DFT results

formula & space group & theory & result \\
\hline
Sr2Cu2In2Se5S & Cm & r2SCAN & average nearest-neighbor distance for sulfur atoms 2.322 Å; average nearest-neighbor distance for selenium atoms 2.470 Å \\
K2SrZn2S4 & C2/m & HSE06 & average nearest-neighbor distance for sulfur atoms 2.355 Å \\
As2OSeS & C2/m & HSE06+D3 & average nearest-neighbor distance for sulfur atoms 2.205 Å; average nearest-neighbor distance for selenium atoms 2.434 Å \\
monoclinic ordered Sn$_{0.5}$Ge$_{0.5}$Se$_{0.125}$S$_{0.125}$Te$_{0.75}$ & Cm, no. 8 & r2SCAN+rVV10 & average nearest-neighbor distance for sulfur atoms 2.373 Å; average nearest-neighbor distance for selenium atoms 2.509 Å \\
Sb$_{2}$AsTeS & C2/m & r2SCAN+D3(BJ) & average nearest-neighbor distance for sulfur atoms 2.432 Å; average nearest-neighbor distance for tellurium atoms 2.819 Å \\
Cu$_{4}$Hf$_{2}$Se$_{5}$S & Pm & r2SCAN & average nearest-neighbor distance for sulfur atoms 2.245 Å; average nearest-neighbor distance for selenium atoms 2.395 Å \\
Ti2SeS5 & Pm & HSE06+D3 & average nearest-neighbor distance for sulfur atoms 2.215 Å; average nearest-neighbor distance for selenium atoms 2.165 Å \\
Li$_{2}$H$_{6}$SO$_{3}$ & Amm2 & HSE06+D3 & average nearest-neighbor distance for sulfur atoms 2.080 Å \\